{"formula": "monoclinic Pb₄SnS₅(1 0 0)", "sg": "C2/m, #12", "case": "12.0 Å film", "xc": "DFT-HSE06", "mean NN distance [Å]": 2.714, "film thickness t from the outermost nuclear positions [Å]": 10.87, "minimum interatomic distance [Å]": 2.552}
{"formula": "CuGeSiP3", "sg": "Cm", "case": "(010) surface, 7.5 Å film", "xc": "DFT-r2SCAN", "mean NN distance [Å]": 2.243, "film thickness t from the outermost nuclear positions [Å]": 6.503, "minimum interatomic distance [Å]": 2.186}
{"formula": "hexagonal BaPtZn(112̄0)", "sg": "P6̄m2, #187", "case": "4.4 Å film", "xc": "DFT-r2SCAN", "mean NN distance [Å]": 2.701, "film thickness t from the outermost nuclear positions [Å]": 3.096, "minimum interatomic distance [Å]": 2.462}
{"formula": "hexagonal Y₃NiZn₂Al₃(101̄0)", "sg": "P6̄2m, #189", "case": "6.0 Å film", "xc": "DFT-r2SCAN", "mean NN distance [Å]": 2.659, "film thickness t from the outermost nuclear positions [Å]": 4.716, "minimum interatomic distance [Å]": 2.570}
{"formula": "tetragonal AgCu₅(1 1 0)", "sg": "P4/mmm, #123", "case": "5.6 Å film", "xc": "DFT-r2SCAN", "mean NN distance [Å]": 2.482, "film thickness t from the outermost nuclear positions [Å]": 4.142, "minimum interatomic distance [Å]": 2.418}
{"formula": "orthorhombic ordered Sn₀.₇₅Ge₀.₂₅O₂(0 0 1)", "sg": "Immm, #71", "case": "10.0 Å film", "xc": "DFT-HSE06", "mean NN distance [Å]": 1.956, "film thickness t from the outermost nuclear positions [Å]": 9.125, "minimum interatomic distance [Å]": 1.791}
{"formula": "rhombohedral Y₂Se₃(101̄1)", "sg": "R3̄c, #167", "case": "8.8 Å film", "xc": "DFT-HSE06", "mean NN distance [Å]": 2.807, "film thickness t from the outermost nuclear positions [Å]": 6.212, "minimum interatomic distance [Å]": 2.758}
{"formula": "trigonal BaVRuO₆(112̄0)", "sg": "P312, #149", "case": "5.1 Å film", "xc": "DFT-HSE06", "remark": "not the ground state", "mean NN distance [Å]": 1.833, "film thickness t from the outermost nuclear positions [Å]": 4.581, "minimum interatomic distance [Å]": 1.604}
{"formula": "Y3Pd2Al", "sg": "P4/mmm", "case": "(110) surface, 9.8 Å film", "xc": "DFT-r2SCAN", "mean NN distance [Å]": 2.908, "film thickness t from the outermost nuclear positions [Å]": 7.590, "minimum interatomic distance [Å]": 2.802}
{"formula": "α-CuAlBr₄(1 0 1)", "sg": "P4̄2c, #112", "case": "5.0 Å film", "xc": "DFT-HSE06", "mean NN distance [Å]": 2.319, "film thickness t from the outermost nuclear positions [Å]": 3.665, "minimum interatomic distance [Å]": 2.263}
{"formula": "monoclinic Ru₅Rh(0 1 0)", "sg": "Cm, #8", "case": "5.4 Å film", "xc": "DFT-r2SCAN", "mean NN distance [Å]": 2.511, "film thickness t from the outermost nuclear positions [Å]": 3.942, "minimum interatomic distance [Å]": 2.470}
{"formula": "monoclinic SrZrO₃(0 1 0)", "sg": "C2/c, #15", "case": "10.0 Å film", "xc": "DFT-HSE06", "mean NN distance [Å]": 2.050, "film thickness t from the outermost nuclear positions [Å]": 8.314, "minimum interatomic distance [Å]": 1.897}
{"formula": "tetragonal Cu₂ZnCl₄(1 0 1)", "sg": "I4̄2m, #121", "case": "4.7 Å film", "xc": "DFT-HSE06", "mean NN distance [Å]": 2.228, "film thickness t from the outermost nuclear positions [Å]": 3.614, "minimum interatomic distance [Å]": 2.218}
{"formula": "TiMnO4", "sg": "P2/c", "case": "(001) surface, 9.7 Å film", "xc": "DFT-HSE06", "remark": "not the ground state", "mean NN distance [Å]": 1.822, "film thickness t from the outermost nuclear positions [Å]": 8.849, "minimum interatomic distance [Å]": 1.780}
{"formula": "rhombohedral Ru₃Rh₃Co(112̄0)", "sg": "R3m, #160", "case": "4.0 Å film", "xc": "DFT-r2SCAN", "remark": "doubtful", "mean NN distance [Å]": 2.465, "film thickness t from the outermost nuclear positions [Å]": 2.543, "minimum interatomic distance [Å]": 2.230}
{"formula": "monoclinic SrN(1 1 0)", "sg": "C2/m, #12", "case": "9.0 Å film", "xc": "DFT-r2SCAN", "mean NN distance [Å]": 2.084, "film thickness t from the outermost nuclear positions [Å]": 8.347, "minimum interatomic distance [Å]": 1.184}
{"formula": "tetragonal ZrPd₇As₂(1 0 0)", "sg": "I4/mmm, #139", "case": "8.1 Å film", "xc": "DFT-r2SCAN", "mean NN distance [Å]": 2.548, "film thickness t from the outermost nuclear positions [Å]": 6.323, "minimum interatomic distance [Å]": 2.471}
{"formula": "orthorhombic Ti₄Fe₂As₃(0 1 0)", "sg": "Amm2, #38", "case": "11.1 Å film", "xc": "DFT-r2SCAN", "remark": "doubtful", "mean NN distance [Å]": 2.499, "film thickness t from the outermost nuclear positions [Å]": 10.11, "minimum interatomic distance [Å]": 2.379}
{"formula": "tetragonal Zr₅MoRh₄(1 1 0)", "sg": "P4/mmm, #123", "case": "4.7 Å film", "xc": "DFT-r2SCAN", "mean NN distance [Å]": 2.619, "film thickness t from the outermost nuclear positions [Å]": 2.441, "minimum interatomic distance [Å]": 2.594}
{"formula": "hexagonal Sc₃ZnAl₃Si₂(101̄0)", "sg": "P6̄2m, #189", "case": "17.4 Å film", "xc": "DFT-r2SCAN", "mean NN distance [Å]": 2.616, "film thickness t from the outermost nuclear positions [Å]": 16.15, "minimum interatomic distance [Å]": 2.545}
{"formula": "orthorhombic RuCoNi(0 1 0)", "sg": "Pmm2, #25", "case": "8.9 Å film", "xc": "DFT-PBEsol", "mean NN distance [Å]": 2.431, "film thickness t from the outermost nuclear positions [Å]": 7.104, "minimum interatomic distance [Å]": 2.367}
{"formula": "monoclinic Zr₂Ni₇(0 0 1)", "sg": "C2/m, #12", "case": "11.9 Å film", "xc": "DFT-r2SCAN", "mean NN distance [Å]": 2.445, "film thickness t from the outermost nuclear positions [Å]": 9.997, "minimum interatomic distance [Å]": 2.325}
{"formula": "Ca2Mg5Y", "sg": "I4/mmm", "case": "(100) surface, 10.7 Å film", "xc": "DFT-r2SCAN", "mean NN distance [Å]": 3.197, "film thickness t from the outermost nuclear positions [Å]": 8.396, "minimum interatomic distance [Å]": 3.024}
{"formula": "trigonal Sr₂Ag₂PBi(112̄0)", "sg": "P3m1, #156", "case": "6.9 Å film", "xc": "DFT-PBEsol", "mean NN distance [Å]": 2.762, "film thickness t from the outermost nuclear positions [Å]": 5.920, "minimum interatomic distance [Å]": 2.431}
{"formula": "cubic NbMnIrAl(1 1 0)", "sg": "F4̄3m, #216", "case": "6.4 Å film", "xc": "DFT-PBEsol", "mean NN distance [Å]": 2.569, "film thickness t from the outermost nuclear positions [Å]": 4.557, "minimum interatomic distance [Å]": 2.525}
{"formula": "La2CoSi", "sg": "R3m", "case": "(11-20) surface, 10.1 Å film", "xc": "DFT-r2SCAN", "mean NN distance [Å]": 2.538, "film thickness t from the outermost nuclear positions [Å]": 8.559, "minimum interatomic distance [Å]": 2.267}
{"formula": "orthorhombic Zr₂TiGeO₈(0 1 0)", "sg": "Imm2, #44", "case": "9.9 Å film", "xc": "DFT-HSE06", "mean NN distance [Å]": 1.878, "film thickness t from the outermost nuclear positions [Å]": 9.256, "minimum interatomic distance [Å]": 1.720}
{"formula": "MgMn2F6", "sg": "R-3", "case": "(0001) surface, 15.2 Å film", "xc": "DFT-r2SCAN", "mean NN distance [Å]": 1.987, "minimum interatomic distance [Å]": 1.893}
{"formula": "tetragonal Sc₃Zn₂Ga(1 1 0)", "sg": "P4/mmm, #123", "case": "7.0 Å film", "xc": "DFT-r2SCAN", "mean NN distance [Å]": 2.840, "film thickness t from the outermost nuclear positions [Å]": 4.853, "minimum interatomic distance [Å]": 2.810}
{"formula": "hexagonal Pt₃Al₂(101̄1)", "sg": "P6₃/mmc, #194", "case": "8.8 Å film", "xc": "DFT-r2SCAN", "mean NN distance [Å]": 2.515, "film thickness t from the outermost nuclear positions [Å]": 7.817, "minimum interatomic distance [Å]": 2.472}
{"formula": "cubic MgZrRuRh(1 1 0)", "sg": "F4̄3m, #216", "case": "4.5 Å film", "xc": "DFT-r2SCAN", "mean NN distance [Å]": 2.600, "film thickness t from the outermost nuclear positions [Å]": 2.698, "minimum interatomic distance [Å]": 2.543}
{"formula": "monoclinic TaTi₂Sn₂Se₁₀", "sg": "C2/m, #12", "case": "2D sheet, 1 layer", "xc": "r2SCAN+D3(BJ)", "mean NN distance [Å]": 2.595, "thickness between the outermost atoms [Å]": 3.098, "cell length a [Å]": 6.349, "unit cell dimension b [Å]": 18.67}